Formula  Space group  Case  Functional  EA [eV]
ScGa7N8  Cm  (001) surface, ending in Ga2N2 over ScGaN2, from the bulk band edges  r²SCAN  3.82
rhombohedral ZnP2N4  R-3  (10-11) slab, ZnN3-terminated, with PN beneath, from the bulk band edges  r²SCAN  2.10
Al2S3  I41/amd  (112) surface, ending in half a plane of AlS2 over AlS2 and S, from the bulk band edges  HSE06  4.29
rhombohedral NaSr3SbO6  R-3c  (10-11) slab, terminated by a half-occupied layer of NaSr, with O beneath, from the bulk band edges  HSE06  0.46
tetragonal Cu2HgO4  I41/amd  (105) slab, terminated by Cu (out of 3 Cu), with 2 O (out of HgO3) and Cu beneath, from the bulk band edges  HSE06  5.89
Ruddlesden–Popper Ba3Zr2O7  -  (100) slab, Ba3Zr2O7-terminated, with Ba3Zr2O7 beneath, from the bulk band edges  HSE06  0.49
trigonal CaRu2O6  P-31m  (10-10) slab, terminated by 2 O, with Ru beneath, from the bulk band edges  r²SCAN  5.82
Sr3(BO3)As  P63/mmc  (10-11) surface, ending in half a plane of As over Sr, from the bulk band edges  HSE06  0.71